## Ta2MoNi (P4/mmm)
r²SCAN results
density: 13.83 g/cm³
mean distance to the nearest neighbour: 2.715 Å
lattice constant a: 3.209 Å
lattice constant c: 6.021 Å
mean distance from the Ni site to its 8 nearest neighbours: 2.707 Å

## BaSrAgBi (F-43m)
GW (G₀W₀@HSE06) results
calculated smallest direct gap: 0.764 eV

## Hf2ZrS3Se3 (P3m1), under 1 GPa
Hartree-Fock results
calculated band gap: 6.62 eV

## CdZn4SeTe4 (R3m), biaxially strained by -1.2% in the (10-10) plane
GGA-PBEsol results
lowest optical phonon at the zone centre (negative if imaginary): 24.24 cm⁻¹

## KLiF2 (R-3m)
DD-r2SCANH results
calculated band gap: 11.79 eV

## V2AlC (R3m)
GGA-PBEsol results
volume: 11.7 Å³/atom

## CaZn2P (Cm)
PET-OMat-S (machine-learned potential) results
shear modulus (Hill average): 11.23 GPa
Young's modulus (Hill average): 31.50 GPa
Poisson's ratio (Hill average): 0.402
longitudinal speed of sound in a polycrystal: 4.137 km/s
transverse speed of sound in a polycrystal: 1.672 km/s
elastic Debye temperature: 204.8 K

## Be4CdZn3S8 (P3m1)
HLE16 results
mean electron effective mass: 0.70 m_e

## Li2BaTiO4 (I-42m)
PBEsol+U results
static dielectric constant: 11.2

## TiNbC (Cm)
HSE results
calculated band gap: 0.00 eV

## NaFeO3 (R-3c)
HSE results
remark: not the ground state; doubtful
hole mass (harmonic mean over directions): 1.671 m_e

## Ga2AlAsSb2 (P3m1)
PET-MAD-S 1.6 (machine-learned potential) results
lowest optical phonon at the zone centre (negative if imaginary): 48.04 cm⁻¹
mean lattice thermal conductivity at 300 K: 20.99 W/(m K)
lattice thermal conductivity across the c axis at 300 K: 22.23 W/(m K)
lattice thermal conductivity along the c axis at 300 K: 18.52 W/(m K)
mean lattice thermal conductivity at 300 K with a single isotope of each element: 21.36 W/(m K)